Simulation summary

## HfWO4 (I4_1md, tetragonal), (110) slab, film thickness 7.2 Å
PET-OMAD-S (machine-learned potential) results
surface energy: 1.30 J/m2

## Sr2NiCu (R3m, rhombohedral), (11-20) slab, film thickness 8.3 Å
HSE06 results
remark: doubtful: it includes the strain energy of another functional's geometry
surface energy: 0.64 J/m2

## La3NiSi3 (Imm2, orthorhombic), (010) slab, film thickness 10.8 Å
LDA results
remark: doubtful: it includes the strain energy of another functional's geometry
surface energy: 1.49 J/m2

## ordered TiIn0.5Al0.5 (P4/mmm, tetragonal), (110) slab, film thickness 8.1 Å
r2SCAN results
surface energy: 1.56 J/m2

## VMo11 (Immm, orthorhombic), (001) slab, film thickness 19.8 Å
LDA results
remark: doubtful: it includes the strain energy of another functional's geometry
surface energy: 3.33 J/m2

## ZnWO4 (P21/c), (001) surface, 5.1 Å film
r2SCAN results
surface energy: 0.82 J/m2

## Sc5Bi (Cmmm, orthorhombic), (100) slab, film thickness 6.7 Å
GAM results
remark: doubtful: it includes the strain energy of another functional's geometry
surface energy: 1.25 J/m2

## Ba2MgS2I2 (I4/mmm, tetragonal), (100) slab, film thickness 7.4 Å
TM results
remark: doubtful: it includes the strain energy of another functional's geometry
surface energy: 0.55 J/m2